Simulation summary

Fe substituting for Ru in BaRuO3 in P63mc (25% Fe) was studied in r2SCAN (remark: doubtful: the run may have ended in a false, metastable or unconverged electronic or spin state), where its average distance from the impurity site to the 6 nearest atoms equals 1.896 angstrom and its relative change in volume per atom equals -2.336 %.
The point defect $\mathrm{H_{i}}^{0}$ in PtNi$_4$ in #87 (simulation box of 30 atoms) was studied in SOGGA11, where its electronic density of states near the Fermi level (within about 0.4 eV) equals 1.558 states/eV per atom, its spin polarisation in the vicinity of the Fermi level equals -48.31 %, its net spin magnetization integrated over the cell equals 16.13 μB and its largest on-site spin moment equals 0.644 μB.
A neutral N vacancy in Zr6CN in P-31c (32-atom cell) was studied in r2SCAN+SOC, where its electronic density of states near the Fermi level (within about 0.4 eV) equals 0.852 states/eV per atom.
Within r2SCAN, ordered Ca$_3$Sn$_{0.75}$Si$_{0.25}$O in #229 is found to have an atomic volume of 22 Å³/atom.
S substituting for I (site 3 of 6) in ReI3 in P21/m (1 in 18) was studied in SOGGA (remark: doubtful: it includes the strain energy of another functional's geometry), where its substitution energy equals 0.8 eV.
Within r2SCAN, the (100) surface of Fe$_8$Ni in #139 (t$_{film}$ = 8.4 Å) is found to have an E$_{surf}$ of 2.7 J/m2.
Within r2SCAN+D3(BJ)-ATM, a neutral Sn vacancy in Pd13Sn2 in P-1 (30-atom cell) is found to have an electronic density of states near the Fermi level (within about 0.4 eV) of 1.151 states/eV per atom.
The (10$\bar{1}$0) surface of Sc$_3$MnAl$_3$Si$_2$ in #189 (t$_{film}$ = 17.1 Å) was studied in HSE06 (remark: not the ground state; doubtful: it includes the strain energy of another functional's geometry), where its E$_{surf}$ equals 1.5 J/m2.